Simulation summary

Ag2S4SiSr (I-42m) by r²SCAN -> average electron effective mass 0.27 m0
BeN2Si (P-4m2) by r²SCAN -> average electron effective mass 0.37 m0
CuNa2P (Cmcm) by r²SCAN -> average electron effective mass 0.28 m0
AgNO3·H2O (C2) by r²SCAN -> average electron effective mass 1.07 m0
CdGeSiO5 (C2/c) by r²SCAN -> average electron effective mass 0.34 m0
Cu3TeI (Pmm2) by r2SCAN+rVV10 -> average electron effective mass 0.21 m0
InSe (R-3m) by r2SCAN+rVV10 -> average electron effective mass 0.12 m0; vs experiment: InSe (phase not stated): electron mass = 0.143 m_e
Ba2O3Pd (Immm) by r²SCAN -> average electron effective mass 0.46 m0
TlBiS2 (R3m) by r²SCAN -> average electron effective mass 0.21 m0
AsISe (P212121) by r2SCAN+rVV10 -> average electron effective mass 0.66 m0
I5InSn2 (I4/mcm) by r2SCAN+rVV10 -> average electron effective mass 0.33 m0
ClSe2Tl5 (P4/ncc) by r2SCAN+rVV10 -> average electron effective mass 0.40 m0
BaHf2SnO6 (R3m) by r2SCAN+rVV10 -> average electron effective mass 0.82 m0
KLaO2 (R-3m) by r²SCAN -> average electron effective mass 0.85 m0
O6SnTa2 (P-31m) by r2SCAN+rVV10 -> average electron effective mass 1.10 m0
CdNaP (Pnma) by r²SCAN -> average electron effective mass 0.10 m0
Bi2O6TiZn (I4mm) by r²SCAN -> average electron effective mass 0.36 m0
Br4ClInSn2 (I4/mcm) by r²SCAN -> average electron effective mass 0.78 m0
BaSn2I6 (R-3m) by r2SCAN+rVV10 -> average electron effective mass 0.44 m0
anti-Ruddlesden-Popper Ca4Sb2O (I4/mmm) by r2SCAN+rVV10 -> average electron effective mass 0.26 m0
BaIn2Se4 (Pnma) by r2SCAN+rVV10 -> average electron effective mass 0.12 m0
hexagonal delafossite CuO2Y by r²SCAN -> average electron effective mass 0.84 m0
Cu3Ga3I8Te2 (C222) by r²SCAN -> average electron effective mass 0.43 m0
F2Ge (P212121) by r²SCAN -> average electron effective mass 1.25 m0